Computed values

1. Sc4SnC2Se in P-6m2, neutral Se-on-Sn antisite, 32-atom cell, from the pure elements: r2SCAN meta-GGA E_f -0.93 eV